DFT results

r2SCAN-D4/SMD//B3LYP-D4 gives the aqueous-phase reaction of OH⁻ with Si(OH)3-SiH3 (Si cluster model) that breaks the Si-Si bond (associative pathway, 4 additional explicit waters, etchant concentration 1 mol/L) (remark: this method missed its lab check; the change with temperature is unreliable) a log10 of the pseudo-first-order Eyring rate constant per bond in s⁻¹ at 80 °C and 1 mol/L etchant of 4.4. r2SCAN-D4/SMD//B3LYP-D4 predicts that aqueous-phase scission of the silicon–oxygen bond in Si(OH)2F-OSiH3 (a molecular model for SiO2) by HCl (with 3 extra waters treated explicitly, 1 mol L⁻¹ preassembled etchant, direct pathway involving no adduct) (remark: this method missed its lab check; the change with temperature is unreliable) has a log10(k_Eyring/s⁻¹) per bond at 80 °C with 1 mol/L pre-associated etchant of -2.1. PBE0-D3(BJ)/SMD//B3LYP-D4 predicts that the aqueous Si(OH)2F-OSiH3 + OH⁻ reaction (Si–O cleavage, SiO2 cluster model) (associative pathway, 2 additional explicit waters, etchant concentration 1 mol/L) (remark: this method missed its lab check; the change with temperature is unreliable) has a log10 of the pseudo-first-order Eyring rate constant per bond in s⁻¹ at 80 °C and 1 mol/L etchant of 3.8. LC-ωPBE-D3(BJ)/SMD//B3LYP-D4 gives aqueous-phase scission of the indium–nitrogen bond in In(OH)2(H2O)-NH2 (a molecular model for InN) by HF (3 additional explicit water molecules, 1 M etchant, pathway in which the metal first binds the incoming group) (remark: this method missed its lab check; the change with temperature is unreliable; the metal has fewer neighbors than in many solids, so may react far more easily than its film; the metal may hold too few waters; ωB97M-V's barriers on metals are below measured ones) a log10 of the pseudo-first-order Eyring rate constant per bond in s⁻¹ at 80 °C and 1 mol/L etchant of 5.3. PBE0-D3(BJ)/SMD//B3LYP-D4 predicts that the Si–Si oxidation reaction between the HO2⁻ anion and the Si(OH)3–SiH3 molecular cluster model of silicon in water (non-concerted oxidation, 1 mol dm⁻³ etchant, no further explicit water molecules) (remark: this method missed its lab check; the change with temperature is unreliable; with so few waters the separated reactants lie too high, so the etchant seems too reactive) has a log10 of the pseudo-first-order Eyring rate constant per bond in s⁻¹ at 80 °C and 1 mol/L etchant of 7.1. r2SCAN-D4/SMD//B3LYP-D4 predicts that silicon–oxygen bond rupture by OH⁻ together with N(CH3)4⁺ in water for the Si(CH3)(OH)2–OSiH3 cluster representing a low-k organosilicate (1 M pre-complexed etchant, +3 explicit H2O, associative route) (remark: this method missed its lab check; the change with temperature is unreliable) has a log10(k_Eyring/s⁻¹) per bond at 80 °C with 1 mol/L pre-associated etchant of 3.3. r2SCAN-D4/SMD//B3LYP-D4 gives the aqueous cleavage of the Si-O bond of Si(OH)2-O in the ring Si(OH)2O(Si(OH)2O) (a cluster model of strained SiO2) by HF with H3O⁺ (1 M pre-complexed etchant, +3 explicit H2O, associative route) (remark: this method missed its lab check; the change with temperature is unreliable) a log10(k_Eyring/s⁻¹) per bond at 80 °C with 1 mol/L pre-associated etchant of 7.0. r2SCAN-D4/SMD//B3LYP-D4 gives the aqueous oxidation of the Si-H bond of Si(SiH3)(CH3)(OH)-H (a cluster model of silicon with carbon) by peracetic acid (3 extra explicit H2O, [etchant] = 1 M, multistep oxidation pathway) (remark: this method missed its lab check; the change with temperature is unreliable; a lower path may exist) a log10 of the pseudo-first-order Eyring rate constant per bond in s⁻¹ at 80 °C and 1 mol/L etchant of -1.8. PBE0-D3(BJ)/SMD//B3LYP-D4 gives NH3-facilitated water attack on cluster-modeled SiO2 (Si(OSiH3)2F-OSiH3) with Si-O bond rupture in an aqueous medium (associative pathway, 3 additional explicit waters, etchant concentration 1 mol/L) (remark: this method missed its lab check; the change with temperature is unreliable) a log10 of the pseudo-first-order Eyring rate constant per bond in s⁻¹ at 80 °C and 1 mol/L etchant of 2.1. ωB97M-V/C-PCM//B3LYP-D4 predicts that H2PO4⁻-assisted hydrolysis of the Si–N bond in Si(NHSiH3)3-NH2 (a silicon nitride cluster model) in aqueous solution (associative pathway, 3 additional explicit waters, etchant concentration 1 mol/L) (remark: this method missed its lab check; the change with temperature is unreliable; ωB97M-V's Si-N barriers are far below those from measured etch rates) has a log10 of the pseudo-first-order Eyring rate constant per bond in s⁻¹ at 80 °C and 1 mol/L etchant of 3.2 and a log10 of the pseudo-first-order Eyring rate constant per bond in s⁻¹ at 160 °C and 1 mol/L etchant of 2.9. DLPNO-CCSD(T)/CBS//B3LYP-D4 plus ωB97M-V/SMD solvation gives Si-O bond cleavage in Si(OH)2F-OH by HF in aqueous solution (associative pathway, 3 additional explicit waters, etchant concentration 1 mol/L) (remark: this method missed its lab check; the change with temperature is unreliable) a log10 of the pseudo-first-order Eyring rate constant per bond in s⁻¹ at 80 °C and 1 mol/L etchant of 4.1. LC-ωPBE-D3(BJ)/SMD//B3LYP-D4 gives the aqueous-phase reaction of OH⁻ with SiH(SiH3)F-SiH3 (Si cluster model) that breaks the Si-Si bond (associative pathway, 3 additional explicit waters, etchant concentration 1 mol/L) (remark: this method missed its lab check; the change with temperature is unreliable; rough, as its top isn't a saddle) a log10 of the pseudo-first-order Eyring rate constant per bond in s⁻¹ at 80 °C and 1 mol/L etchant of 5.7. ωB97M-V/C-PCM//B3LYP-D4 predicts that the breaking of the silicon-silicon bond in Si(OH)3-SiH3 (a molecular model of silicon) by HF under aqueous conditions (no further explicit waters, etchant at 1 mol/L, direct path with no adduct) (remark: this method missed its lab check; the change with temperature is unreliable) has a log10 of the pseudo-first-order Eyring rate constant per bond in s⁻¹ at 80 °C and 1 mol/L etchant of -12.4. PBE0-D3(BJ)/SMD//B3LYP-D4 gives the aqueous cleavage of the Si-N bond of Si(OH)3-NHSiH3 (a cluster model of silicon nitride) by HO2⁻ (keeping its O-O bond) (associative pathway, 3 additional explicit waters, etchant concentration 1 mol/L) (remark: this method missed its lab check; the change with temperature is unreliable; ωB97M-V's Si-N barriers are far below those from measured etch rates) a log10 of the pseudo-first-order Eyring rate constant per bond in s⁻¹ at 80 °C and 1 mol/L etchant of 4.8. PBE0-D3(BJ)/SMD//B3LYP-D4 predicts that the aqueous cleavage of the Si-C bond of Si(OH)3-CH3 (a cluster model of a low-k organosilicate) by NH2O⁻ (3 further explicit waters, etchant at 1 mol/L, associative path) (remark: this method missed its lab check; the change with temperature is unreliable; B3LYP-D4 and ωB97M-V disagree, so the saddle may be misplaced) has a log10 of the pseudo-first-order Eyring rate constant per bond in s⁻¹ at 80 °C and 1 mol/L etchant of -8.3. ωB97M-V/C-PCM//B3LYP-D4 predicts that the aqueous cleavage of the Si-O bond of Si(OSiH3)2(OH)-OSiH3 (a cluster model of SiO2) by HCl (3 further explicit waters, etchant at 1 mol/L, its parts already together, direct path with no adduct) (remark: this method missed its lab check; the change with temperature is unreliable) has a log10(k_Eyring/s⁻¹) per bond at 80 °C with 1 mol/L pre-associated etchant of -1.4.